Computed values

Nb4W3Mo2 (P-3m1)
functional: r2SCAN
DOS within ~0.2 eV of E_F: 0.508 states/eV per atom